DFT results

Mg2Zn3SSe4 in R3m, -0.8% biaxial strain in the (10-10) plane | DFT (r2SCAN) | average volume per atom 23.2 Å3/atom